Formula	Space group	Functional	Formation enthalpy [eV atom⁻¹]
BiNbO4	Cmc21	r2SCAN+rVV10	-2.33